| Crystal | Space group | System | Theory | Formation energy with Fermi level at valence band top (charge +1) [eV] | Formation energy with Fermi level at valence band top (charge 0) [eV] |
|---|---|---|---|---|---|
| yttrium tungsten nitride (YWN₃) | P2₁/m | Zr_{Y} center, equilibrated with the crystal's decomposition phases | r²SCAN with HSE06 band edges | -0.81 | 1.55 |